We ran SevenNet-0 (machine-learned potential) on CrFeHgZn (space group P4mm) (remark: not the ground state) and found that its lowest zone-center optical phonon frequency (negative if imaginary) is 85.28 cm-1.

We ran PBE on KYAg8 (space group C2/m) and found that its lowest zone-center optical phonon frequency (negative if imaginary) is 13.38 cm-1.

We ran PBEsol on Co$_3$Mn (space group P-6m2) (remark: doubtful) and found that its lowest zone-center optical phonon frequency (negative if imaginary) is 133.8 cm-1.

When ZrS (space group P4/nmm) (-1% biaxial strain in the (100) plane) is calculated with PBE, the lowest zone-center optical phonon frequency (negative if imaginary) is 20.60 cm-1.